* NaLiCu2Se2 [P4mm]: optB88-vdW C13 33.96 GPa, C33 58.67 GPa, C44 18.16 GPa, Poisson's ratio (Voigt–Reuss–Hill average) 0.315
* BaMg2P2 [P-3m1, No. 164], Ag-on-Mg substitution, 1-in-12 replacement: DFT (PBEsol) calculated maximum gap around the Fermi energy 0.991 eV, calculated energy gap between occupied and unoccupied states 0.000 eV
* HfPtSi2 [Pmc21], (010) surface, 20.4 Å film: DFT (r2SCAN) (remark: doubtful: it includes the strain energy of another functional's geometry) surface formation energy 2.64 J m-2
* ZrTi2TaSi8 [Pmm2]: DFT (r2SCAN) lattice constant a 3.572 angstrom, lattice constant b 3.601 angstrom, lattice constant c 13.96 angstrom